Calculated properties

According to optB88-vdW//rev-vdW-DF2, SiBrI2(ads) → SiI2(ads) + Br(ads) on HfSi(210) (Si termination, b < c < a setting) (remark: the same calculation in rev-vdW-DF2 missed its lab check; the saddle is mainly another motion than the bond's breaking; further bonds break past the saddle) has an E_TS − E_IS, with the adsorbed reactant as initial state of 0.04 eV. At the ωB97M-V/C-PCM//B3LYP-D4 level, In-O bond breaking in In(OH)2(H2O)-OSn(OH)3 by aqueous HCl, as a cluster model of an oxide of In, Ga, Zn or Sn (IGZO, ITO and the like) (3 additional explicit water molecules, 1 M preassociated etchant, incoming ligand binds to the metal first) (remark: this method missed its lab check; includes the metal's uptake of water; the metal may hold too few waters; forms with a further bridge, which can be much lower, were left out) shows a Gibbs free energy of the first transition state (In-Cl bond formation) relative to the separated reactants at 25 °C of -128.1 kJ mol⁻¹, a ΔG(isolated reactants → transition state 2) for cleavage of the In–O bond at 25 °C of -132.7 kJ mol⁻¹ and a relative free energy of the product complex (PC) at 25 °C, with the sum of the isolated reactants set to zero of -149.0 kJ mol⁻¹. According to CCSD(T)//ωB97X-D3(BJ), the gas-phase oxidative addition RhH(CO)3 + PH3 → RhH2(PH2)(CO)3 (remark: the same calculation in ωB97M-V missed its lab check on activation energies; its basis overbinds saddles with such heavy atoms, so the barrier is probably too low) has an enthalpy of activation at 298 K (singlet pathway, from separated reactants) of -1.1 kJ mol⁻¹. According to transition-state theory with Eckart tunneling on PBE0-D3(BJ)//ωB97X-D3(BJ), the vapor-phase addition reaction between Nb((CH3)3CN)(N(CH3)2)3 and N2H4 that yields Nb((CH3)3CNH)(N(CH3)2)3(NH2NH) (remark: not checked against measurements; may be far slower at low pressure) has a log₁₀ of the second-order rate constant (cm³ molecule⁻¹ s⁻¹) in the infinite-pressure limit at 100 °C of -23.5, a log₁₀ of the second-order rate constant (cm³ molecule⁻¹ s⁻¹) in the infinite-pressure limit at 200 °C of -21.8, a log₁₀ of the second-order rate constant (cm³ molecule⁻¹ s⁻¹) in the infinite-pressure limit at 300 °C of -20.5 and a log₁₀ of the second-order rate constant (cm³ molecule⁻¹ s⁻¹) in the infinite-pressure limit at 400 °C of -19.6. At the r2SCAN+rVV10 level, one Ar atom in glassy HfAl2O5 (at one cell's bottleneck, in a ring of 4 Al, 2 Hf and 6 O atoms, centred 1.37 Å from the nearest atom of the undisturbed glass, closest contact Ar to Al 2.30 Å, at the transition state) (remark: a learned potential made the glass; bonds of the glass change; the top is approximate, as no saddle converged) shows a harmonic vibrational frequency of the guest's highest mode with the glass atoms frozen of 350 cm⁻¹ and a harmonic vibrational frequency of the guest's 2nd highest mode with the glass atoms frozen of 230 cm⁻¹. According to HSE06 ΔSCF, an O atom (bonded to 1 Al at 1.76 Å and 2 In at 2.06 to 2.09 Å; 2.9 Å from the defect's centre; 2.2 Å into the amorphous In3GaZn2O8 from the interface) at an O vacancy with added S (charge 0; 0.4 Å into the amorphous Al2O3 from the interface) in a stack of amorphous Al2O3 on amorphous In3GaZn2O8 (remark: atoms' shifts narrowly missed their lab check; one small model of the interface; includes a wider rearrangement of the stack) has an O 1s core-electron binding energy shift (ΔCEBE), zeroed at the interior average of the amorphous In3GaZn2O8 film without the defect of 0.21 eV. According to r2SCAN+rVV10, Sb5 adsorbed on single-layer 1T-SnS2 (lowest-energy structure lying parallel to the surface) has a minimum Sb–Sb distance within the cluster of 2.67 angstrom, a d_min(S_surf) of 3.56 angstrom, a net atomic charge summed over the cluster, Bader method of 0.25 e, a Hirshfeld-partitioned net spin moment on the supported cluster of 0.9 μB and an energy to detach the cluster from the support with its shape held frozen (positive if bound) of 0.81 eV. According to r2SCAN+rVV10, interstitial O in MgZnSe2 (space group P-4m2) (an ordered alloy) (remark: the spin is unsure; a lower state may be missing) has a number of unpaired electrons per defect of charge +1 of 1, a number of unpaired electrons per defect of charge 0 of 0.0, a number of unpaired electrons per defect of charge -2 of 0.0 and an on-site magnetic moment of O in the +1 charge state, integrated over the PAW sphere of 0.08 μB. According to RPBE//rev-vdW-DF2, the loss of one H atom from adsorbed CH3CH(CH3)OH to the Ru(0001) surface, leaving CH3CH(CH2)OH* and H*, at a C2H5 precoverage of 4.9 per nm² (simulation cell of 1.02 nm² in the surface plane) (remark: the layer has a lower arrangement that the search missed; the search may have missed a lower arrangement of the layer; any barrier to entering the layer is left out) has an E_TS − E(gas-phase reactant) of 1.99 eV. According to TASK, N replacing O near the interface of an amorphous HfO2 layer on amorphous InGaZn4O7 (a-InGaZn4O7 side, 2.9 Å from interface 2, local coordination 1 Ga + 3 Zn) (remark: one site in one model; a metastable level in HSE06; the same calculation in HSE06 missed its lab check) has an E_t − E_v (0/-1), a-InGaZn4O7 of 1.18 eV. At the LAK on r2SCAN geometries level, an O atom (neighbours In at 2.17 Å (which has 4 O), In at 2.18 Å (5 O), In at 2.19 Å (6 O), In at 2.33 Å (6 O); 3.61 Å from the defect) at an O vacancy holding two H (charge 0; as two H on metals; the missing O was bonded to 2 In and 1 Zn; nearest metals Zn at 1.9 Å, In at 2.2 Å, In at 2.4 Å, Zn at 3.2 Å and In at 3.4 Å) in amorphous oxide of In and Zn in the atomic ratio 5:1 (remark: such values missed their lab check; a learned potential made the glass; the structure isn't a minimum in HSE06) shows a ¹⁷O quadrupolar coupling constant C_Q of 2.13 MHz and an EFG tensor asymmetry of 0.70. According to HISS + one-dimensional multiphonon theory with HSE06 coupling, a defect pair of Au at a substitutional site and C in an interstitial position in c-silicon (spin-polarized, total moment 2 μB at charge state +1 and 1 μB at charge state 0) (remark: the same atoms are lower as another defect; the spin is unsure; from an extrapolated curve; such values missed their lab check badly, and real capture can be far faster) has a hole-capture cross section of the 0 charge state at room temperature, direct multiphonon process of 4e-14 cm². According to r2SCAN+rVV10, GaN(10-10) terminated by one NH2 per top Ga and one H per top N, after NH2→Cl substitution of 2.0 per nm² (lateral cell area of 0.99 nm²) (remark: from a provisional projection) has a bond-averaged Cl-Ga ICOHP for added Cl atoms with Ga coordination number 1 of -6.24 eV and an average Cl–Ga ICOBI of added Cl atoms coordinated to 1 Ga of 0.77. According to HSE06 + one-dimensional multiphonon theory, a defect pair of a substitutional Mg impurity at the Ga site and the Ga vacancy in β-gallium(III) oxide (Ga sites: CN = 4 to O, d_avg = 1.84 Å, and CN = 6 to O, d_avg = 2.00 Å, M = 2 μB (q = -2), 1 μB (q = -3), metastable at q = -2) (remark: the pair isn't bound at some charges; an unsure charge correction; the carrier changes its orbital on the way; its two charges lie on unlike sites; from an extrapolated curve; other routes probably dominate; depends on where the coupling is taken; such values missed their lab check badly, and real capture can be far faster) has a direct non-radiative multiphonon capture cross-section for electrons at room temperature, defect initially in charge state -2 of 1.7e-23 cm², a direct non-radiative multiphonon capture cross-section for electrons at 450 K, defect initially in charge state -2 of 9e-23 cm², an electron capture coefficient C_n at room temperature by direct multiphonon capture, initial charge state -2 of 3.7e-16 cm³/s and an apparent activation energy for thermally activated electron capture, from σ_n(T) near 300 K, capture at charge -2 of 0.11 eV. At the HSE06 at r2SCAN's lattice level, a defect pair of a substitutional Si impurity at the La site and the O vacancy in A-lanthana (charge state +2, 6-coordinated O site, C1 but close to Cs symmetry) shows a mean separation of the defect's silicon atom from 4 neighbouring oxygen atoms of 1.655 angstrom. According to r2SCAN-D4//ωB97X-D3(BJ), the product complex of the vapor-phase ligand redistribution HfHI3 + SiH4 → HfH2I2 + SiH3I (spin multiplicity 1) (remark: not checked against measurements) has an enthalpy relative to the separated reactants at 298 K of 92.5 kJ mol⁻¹. According to PBE0-D3(BJ)/SMD//B3LYP-D4, HF + SiF3(SiH2F) → SiH3F + SiF4 (in water) (in pure water, 1 M undissociated molecules, continuum solvation only) (remark: checked against only a few measurements; the continuum hydrates HF too weakly) has a reaction free energy at 25 °C of -129.9 kJ mol⁻¹. At the r2SCAN+rVV10 level, the band of the O-H stretch of hydrogen-bonded OH bonded to Si (the 2nd highest in wavenumber of 3 such; one mode per cell) at the reacting site after the step O-H* + HfCl4 → O-HfCl3* + HCl on 4H-SiC(0001) with one Si–OH bond at every outermost Si atom (lateral cell size 1.0 nm²) (remark: an idealized termination; the product may have lower forms) shows a bond length averaged over the stretching bonds of 0.975 angstrom, a bond-projected interatomic force constant in Cartesian coordinates of 42.6 eV/Å² and a hydrogen-bonding distance r(H···Cl) of 2.18 angstrom. At the TASK on r2SCAN geometries level, Si3Ge:N (P-4m2, [N] = 1.9×10²⁰ cm⁻³, 0.521% of Si sites) (ordered alloy, neutral dopants repeated periodically, site with 4 Si neighbors, r2SCAN lattice constants of the undoped host, site symmetry m (C_s), SOC neglected) (remark: not checked against measurements; one dopant per cell can't show mixed charge states) shows a number of free carriers each dopant contributes to the host bands of 0.00. According to RPBE//rev-vdW-DF2, SiCl4* → SiCl3* + Cl* on the Ni-terminated (100) surface of δ-Ni2Si (b < a < c setting) with 2.9 CH2CHCH2/nm² preadsorbed (simulation cell of 1.05 nm² in the surface plane) (remark: the layer rearranges into a higher form than its reference, and a lower one may exist) has an E_TS − E(gas-phase reactant) of 2.15 eV. At the DFT (PBEsol) level, the band of the O-H stretch of OH bonded to Ga and In (one mode per cell) at the reacting site after the step O-H* + O-AlCl2* → (O)2AlCl* + HCl (earlier: AlCl3 monomer binds at O-H and loses Cl as HCl) on amorphous InGaZnO4 with 6.9 OH/nm² (lateral cell size 1.2 nm²) (remark: one small patch, and a learned potential made the glass; other bonds also changed, which the equation doesn't show; the product may have lower forms) shows a bond length averaged over the stretching bonds of 0.973 angstrom. At the transition-state theory on r2SCAN+rVV10 level, one Zn adatom on O/TiN(111) (θ_O = 1 ML, O on the sites of the next N layer) (remark: this method missed its lab check on barriers; an idealized termination; the prefactor is assumed, and may be tenfold off; only a scale, as the barrier is under 3 kT) shows an adatom hop rate per path along the easy diffusion direction at 25 °C of 6e+12 s⁻¹, an adatom hop rate per path along the easy diffusion direction at 100 °C of 7.5e+12 s⁻¹, an adatom hop rate per path along the easy diffusion direction at 250 °C of 1.1e+13 s⁻¹ and an adatom hop rate per path along the easy diffusion direction at 400 °C of 1.4e+13 s⁻¹. At the HSE06-D3(BJ) on r2SCAN+rVV10 geometries level, one H2 molecule on free-standing monolayer 1H-MoS2 with two neighbouring S vacancies in the upper face (dissociative chemisorption state) (remark: one such state, which may not be the lowest) shows a total spin magnetic moment of 2 μB and a calculated band gap at Γ for a periodic sheet of 79 atoms of 0.96 eV. At the r2SCAN+rVV10 level, a single carbon atom on the (100) face of molybdenum (remark: this method missed its lab check on barriers; probably depends on the cell's size; the slab's magnetism may be an artefact) shows a minimum activation energy for surface diffusion by hopping of 1.771 eV and an adatom migration barrier for hopping in the second most favourable direction of 1.788 eV. At the r2SCAN with semicore states level, an O atom (bonded to 1 In and 2 Ga at 1.90 to 2.14 Å) in In-Ga-Zn oxide (amorphous, 2:3:1 metal atomic ratio) (melt-quench model no. 4, without defects) (remark: such values missed their lab check; a learned potential made the glass) shows a ¹⁷O quadrupolar coupling constant C_Q of 5.67 MHz. According to DFT (r2SCAN), an In atom (bonded to 5 O; to 6 O without the defect; 2.30 Å from the defect) at an O vacancy holding one H (charge -1; as H on metal; the missing O was bonded to 2 In and 1 Ga; nearest metals Ga at 1.9 Å, In at 2.3 Å, In at 2.3 Å, In at 3.3 Å and In at 3.5 Å) in In-Ga-Zn oxide (amorphous, 3:2:1 metal atomic ratio) (remark: not checked against measurements; a learned potential made the glass; it may ionize in a larger cell; metals trap two of the electrons, and in HSE06 such forms are almost never as stable as charge +1; without the cell's charged background, about 0.2 eV higher per unit of positive charge; with the core hole its sign may differ) has an In 1s binding energy shift in the initial-state approximation, relative to the In mean in the pristine film of 0.04 eV and an In 1s BE shift (initial state only, same atom, defective minus pristine) of -0.05 eV. According to r2SCAN with HSE06 band edges, a substitutional W impurity at the In site in ordered In0.5Al0.5P (space group P-4m2, #115) (remark: a charge may not be stable) has a most positive thermodynamically stable charge state of 2 e. At the rev-vdW-DF2 level, the reaction NiCp(NO)* + H* → Ni(NO)* + CpH* on Si-terminated NiSi2(111) precovered with 7.8 H per nm² (simulation cell of 1.15 nm² in the surface plane) (remark: the surface itself rearranges; the layer rearranges into a higher form than its reference, and a lower one may exist; DFT didn't follow the whole path) shows a d(Ni–C) at the transition state for the bond being cleaved of 2.03 angstrom, a d(C–H) at the transition state for the incipient bond of 2.76 angstrom, an abs(ν_imag) at the TS, rigid slab of 114 cm⁻¹, a net Bader charge of the adsorbate at the transition state of -2.10 e and a ZPE correction to the forward barrier of -0.03 eV. According to r2SCAN molecular dynamics, the recoil ejection of OH from the surface of clean amorphous HfO2 after addition of HBr at 0.8 nm⁻² (single trajectory, recoil energy 8.44 eV, whole OH group kicked along the outward surface normal, 2 O–Hf bonds to the surface, group's O atom 1.17 Å below the topmost atom, 1.19 nm² cell, 0 K) (remark: a learned potential made the glass) has a maximum magnitude of the restoring force acting on the outgoing OH of 3.58 eV/Å, an OH height relative to its initial position at maximum force of 0.89 angstrom, an emission angle θ with respect to the surface normal as the OH comes clear of 45 degrees, a surface-parallel component of the OH translational energy at escape of 0.63 eV, a rotational and vibrational kinetic energy of OH on leaving the surface of 0.20 eV and an E_k(slab) when the OH gets clear of the surface of 0.37 eV. According to r2SCAN+rVV10, Sn(NMe2)4 adsorbed on bare bixbyite Y2O3(111) (not dissociated, surface concentration 0.52E14 cm-2) has a length of the shortest adsorbate-to-surface N-Y bond of 2.45 angstrom, a length of the shortest adsorbate-to-surface Sn-O bond of 2.10 angstrom, a largest Sn-N bond length change, adsorbed minus free molecule of 0.201 angstrom, a largest C-N bond length change, adsorbed minus free molecule of -0.021 angstrom and a largest C-H bond length change, adsorbed minus free molecule of 0.017 angstrom. According to HSE06 on r2SCAN geometries, Be on In's site at the P core of the Lomer edge dislocation in InP (space group F-43m) (Burgers vector 1/2⟨110⟩, line along ⟨110⟩, glide plane (001), core structure: 5/7 ring, one defect per 16.7 Å of line) (remark: the same calculation in r2SCAN missed its lab check in Si; includes the potential of a charged line, which depends on the cell; the crystal between the cell's cores is strongly sheared) has a dislocation binding energy of the defect with charge -1, positive if attractive of 0.94 eV. According to hybrid DFT (HSE06), a Ge vacancy near the interface of SiO2 on Si0.75Ge0.25(110) strained to Si (4.8 Å into the Si0.75Ge0.25 from interface 1, at a site bonded to 1 Ge + 3 Si) (remark: one site in one model; the defect moves or rebonds away from this site; its rebonding leaves an atom further out short of a bond) has a total spin magnetic moment (q = -4) of 0.00 μB and a shortest distance between neighboring atoms across the vacancy, Si-Ge, charge state -4 of 2.39 angstrom.